| Formula | Space group | Method | Volume per atom [Å³/atom] |
|---|---|---|---|
| Sc₃InN₄ | #47 | PET-MAD-S 1.6 (machine-learned potential) | 11.6 |